First-principles data

Calculations on C<sub>10</sub>H<sub>6</sub>O<sub>2</sub> in P-1 (at p = 0.5 GPa) with r2SCAN+D3(BJ) yield a V/N of 9.4 Å³/atom.
With BEEF-vdW, we obtain for Ni<sub>5</sub>Ge in C2/m (+2% isotropic strain within the (100) plane) a DOS near E<sub>F</sub> (about ±0.2 eV) of 1.271 states/eV per atom, a spin polarization near E<sub>F</sub> of -34.20 % and a largest single-site spin moment (m<sub>max</sub>) of 0.236 μ_B.
With evGW0@r2SCAN, we obtain for GeAsS<sub>3</sub> in C2/m (using the SiAsS<sub>3</sub> cell parameters) (remark: doubtful) a k (589 nm) of 0.000.
With hybrid DFT (HSE06), we obtain for Ca<sub>2</sub>InSbO<sub>6</sub> in R3 a formation enthalpy of -2.26 eV/atom.